Computed values

Crystal  Space group  System  Functional  Remark  Surface energy per unit area [J m-2]
monoclinic ordered Ta0.5Nb0.5As2  #8  (010) face, 5.1 Å film  MACE-MPA-0 (machine-learned potential)  -  1.53
trigonal ZrHf2C3  #164  (10-10) face, 5.7 Å film  GGA-PBEsol  -  4.12
ScHfSi  P63/mmc  (10-10) surface, 16.1 Å film  GGA-PBEsol  -  1.75
akimotoite (magnesium metasilicate)  -  (0001) face, 4.6 Å film  r²SCAN  -  1.29
TaWSi4  Cmmm  (010) surface, 16.0 Å film  GGA-PBE  doubtful: it includes the strain energy of another functional's geometry  2.22
Ti2N2O  Cmc21  (010) surface, 6.0 Å film  MACE-MPA-0+D3(BJ) (machine-learned potential)  -  1.50
hcp iridium  -  (10-10) face, 9.4 Å film  WC  doubtful: it includes the strain energy of another functional's geometry  2.55
hexagonal BeNaAs  #194  (11-20) face, 3.8 Å film  r²SCAN  -  0.80
MoPt2-type Ni2V  -  (001) face, 11.3 Å film  r²SCAN  doubtful: it includes the strain energy of another functional's geometry  2.99
tetragonal WSi2  I4/mmm  (110) surface, 11.3 Å film  optB88-vdW  doubtful: it includes the strain energy of another functional's geometry  2.35
tetragonal NiCo2Si6  #139  (100) face, 3.8 Å film  GGA-PBEsol  doubtful: it includes the strain energy of another functional's geometry  1.83
trigonal Be2CaAs2  #164  (11-20) face, 9.5 Å film  LDA  -  0.88
cubic potassium hydride (KH)  #225  (110) face, 4.0 Å film  LDA (VWN)  doubtful: it includes the strain energy of another functional's geometry  0.34
alpha-gallia  -  (0001) face, 9.1 Å film  PBE+D3(BJ)  doubtful: it includes the strain energy of another functional's geometry  1.33
hexagonal LiO  P63/mmc  (11-20) surface, 4.7 Å film  PET-OMAD-S (machine-learned potential)  -  1.00
orthorhombic ordered Sn0.5Si0.5O2  #20  (110) face, 15.8 Å film  GGA-PBE  -  0.54
C49 HfSi2  Cmcm  (001) surface, 9.1 Å film  PW91  doubtful: it includes the strain energy of another functional's geometry  1.49
MnP-type palladium monosilicide  #62  (010) face, 6.9 Å film  GGA-PBE  doubtful: it includes the strain energy of another functional's geometry  1.49
MnFe6  C2/m  (100) surface, 13.3 Å film  GGA-PBEsol  doubtful: it includes the strain energy of another functional's geometry  3.38
ThCd2  P6/mmm  (11-20) surface, 15.1 Å film  r²SCAN  -  1.07
trigonal ZnHgSeTe  #156  (11-20) face, 6.4 Å film  PET-OMAD-S (machine-learned potential)  -  0.14
hexagonal ordered Ta0.5Nb0.5N  #187  (11-20) face, 6.0 Å film  GGA-PBEsol  doubtful: it includes the strain energy of another functional's geometry  2.96
A-type lutetium(III) oxide  -  (10-11) face, 10.9 Å film  GGA-PBE  -  1.92
tetragonal zinc(II) oxide (ZnO)  #136  (100) face, 11.1 Å film  WC  doubtful: it includes the strain energy of another functional's geometry  0.67
tetragonal nickel monoxide (NiO)  #131  (101) face, 7.3 Å film  PBEsol+U  doubtful: it includes the strain energy of another functional's geometry  1.52
C14 SrMg2  P63/mmc  (10-10) surface, 16.8 Å film  PET-MAD-S 1.6 (machine-learned potential)  -  0.58
NiAs2  Fm-3m  (111) surface, 13.4 Å film  GGA-PBEsol  -  0.75
rhombohedral ordered Zr0.5Ti0.5N  #166  (11-20) face, 7.8 Å film  PET-OMAD-S (machine-learned potential)  -  2.82
trigonal Ge7C  #156  (11-20) face, 9.5 Å film  PET-OMat-S (machine-learned potential)  -  0.44
monoclinic SnCdLa2O6  #14  (001) face, 12.0 Å film  MACE-MPA-0+D3(BJ) (machine-learned potential)  -  1.10
orthorhombic Cd3SSeTe  #44  (100) face, 8.9 Å film  GGA-PBE  -  0.24
γ-Y2Si2O7  P21/c  (010) surface, 10.8 Å film  PET-OMat-S+D3(BJ) (machine-learned potential)  -  1.21